Computed values

At the r2SCAN level, K2(N3)Cl (space group P4/mbm) shows a mean electron mass of 0.88 electron masses.
According to r2SCAN, wadsleyite (Mg2SiO4) (space group Imma) has a distance to the next valence band of 0.07 eV.